Computed values

| crystal | space group | theory | VRH shear modulus G [GPa] | Hill Young's modulus E$_{H}$ [GPa] | Hill-averaged Poisson ratio | polycrystalline longitudinal sound velocity [km/s] | v$_{t}$ (polycrystal) [km/s] | Debye temperature from elastic wave velocities [K] |
|---|---|---|---|---|---|---|---|---|
| monoclinic Ta$_{10}$W | C2/m | PET-OMat-S (machine-learned potential) | 38.49 | 108.2 | 0.406 | 3.815 | 1.519 | 195.4 |